Simulation summary

crystal	case	functional	H z-coordinate relative to the top atoms of the clean slab (positive towards vacuum) [Å]	d_min(H–Ru) [Å]	distance from H to its nearest H neighbor in the adlayer [Å]	partial charge on H from Bader analysis [e]
transition state for hydrogen diffusion into stepped ruthenium(10-15)	H adlayer at 9.9 atoms nm⁻², 10 per cell, its weakest-bound atom between the most stable site no deeper than 2.15 Å and the most stable site 2.15–4.3 Å deep, other adatoms left on the surface	rev-vdW-DF2	-4.73	1.66	5.29	-0.20